DFT results

r²SCAN on r²SCAN+rVV10 geometries gives a Cl atom (bonded to W; Cl-W 2.27 Å) of intact adsorbed WOCl4 on clean α-Al2O3(0001) (0.73 nm⁻² coverage) (remark: partly dissociated, with a bond stretched by over 18%; at best metastable, as a reacted form is lower; a bond of the surface opens) an initial-state Bader charge of Cl (no core hole) of -0.43 e.